Calculated properties

calcium gold oxide (CaAu2O4) [I41/a], carriers: electrons, per-atom: 0.05
functional: GGA-PBEsol
superconducting Tc for n-type doping of 0.05 electrons/atom: 1.2 K
critical temperature for superconductivity in anisotropic theory under n-type doping of 0.05 electrons per atom: 2.0 K
electron-phonon coupling constant λ at a doping of 0.05 electrons per atom: 0.42
α²F-weighted log-average phonon energy with 0.05 extra electrons per atom: 23.3 meV